- Ni₂PdCu₃P₆ (R-3): AM05 formation energy from the elements -0.20 eV per atom
- CdGa₂Se₄ (P-42m): r2SCAN formation energy from the elements -0.73 eV per atom
- LiLu2NbO6 (R3): optB86b-vdW (remark: doubtful: it includes the strain energy of another functional's geometry) formation energy from the elements -3.19 eV per atom
- ZnAlInTiO₆ (R3): mBEEF formation energy from the elements -2.52 eV per atom